DFT results

MgMnRu<sub>4</sub>Ga<sub>2</sub> (space group Immm) was studied in OFR2 (remark: doubtful: it includes the strain energy of another functional's geometry), where its energy difference ΔE with respect to the P4/mmm arrangement having 100% dissimilar-atom pairs equals -1.372 meV/atom.
Within PET-OMat-S (machine-learned potential), ordered Mg<sub>0.5</sub>Zn<sub>0.5</sub>Rh<sub>2</sub>Ga (space group P4/mmm) (P4/mmm order with 33% unlike pairs) is found to have an energy difference ΔE with respect to the P4/mmm arrangement having 100% dissimilar-atom pairs of 13.55 meV/atom.